Computed values

r²SCAN gives PdGaO2 in R-3m an elastic constant (C11) of 290 GPa, an elastic constant (C12) of 114 GPa, an elastic constant (C13) of 98.2 GPa, an elastic constant (C33) of 576 GPa, an elastic constant (C44) of 43.1 GPa and an elastic constant (C14) of 2.6 GPa.